Computed values

At the r2SCAN+rVV10 and r2SCAN level, Cd2P2Se6 (R-3) shows a mean longitudinal polar phonon of 19 meV.
At the r2SCAN+rVV10 and r2SCAN level, As₂Te₂S (P1̄) shows a mean longitudinal polar phonon of 20 meV.
At the r2SCAN+rVV10 and r2SCAN level, ZrS₂ (zirconium disulphide) (R3̄m) shows a mean longitudinal polar phonon of 39 meV.
At the r2SCAN+rVV10 and r2SCAN level, Mo2TeSe3 (P3m1) shows a mean longitudinal polar phonon of 30 meV.
At the r2SCAN level, CaEr₂S₄ (calcium erbium sulfide) (Pnma) shows a mean longitudinal polar phonon of 39 meV.
According to r2SCAN, La(CO₃)F (lanthanum carbonate fluoride) (P6̄2m) has a mean longitudinal polar phonon of 49 meV.
At the r2SCAN level, AgBiS₂ (silver bismuth sulphide) (R3̄m) shows a mean longitudinal polar phonon of 26 meV.
According to r2SCAN, SrInAsO (P6₃mc) has a mean longitudinal polar phonon of 35 meV.
According to r2SCAN, LaTeF (P63/mmc) has a mean longitudinal polar phonon of 27 meV.
At the r2SCAN+rVV10 and r2SCAN level, Ba₄As₂O (I4mm) shows a mean longitudinal polar phonon of 21 meV.
According to r2SCAN, CsMnO4 (Pnma) has a mean longitudinal polar phonon of 17 meV.
At the r2SCAN level, CoAuS₂ (R3̄m) shows a mean longitudinal polar phonon of 25 meV.